Computed values

crystal	space group	method	F_vib including zero-point energy at 50 K [meV per atom]	F_vib including zero-point energy at 100 K [meV per atom]	F_vib including zero-point energy at 200 K [meV per atom]	F_vib including zero-point energy at 298 K [meV per atom]	F_vib including zero-point energy at 600 K [meV per atom]	F_vib including zero-point energy at 1000 K [meV per atom]
tetragonal thallium indium telluride	-	r2SCAN+rVV10	12	1	-36	-85	-281	-602
BaCu2O2	I41/amd, #141	r2SCAN meta-GGA	44	40	20	-8	-136	-362